| formula | case | functional | remark | vertical level above valence band of Al0.25Ga0.75N (charge +1 to +2) [eV] | relaxation energy after the vertical transition (charge +1 to +2) [eV] | mass-weighted displacement ΔQ between the charge states (+2/+1) [amu^½ Å] |
|---|---|---|---|---|---|---|
| an O vacancy near the interface of SiO2 on the polar faces of Al0.25Ga0.75N | 4.4 Å into the amorphous SiO2 from interface 1, the metal face, (0001), of Al0.25Ga0.75N against SiO2, at a site bonded to 2 Si | HSE06 | one site in one model; includes a wider rearrangement of the stack; not converged with the cell's size; this method missed its lab check; includes rebonding | 0.26 | 2.21 | 3.6 |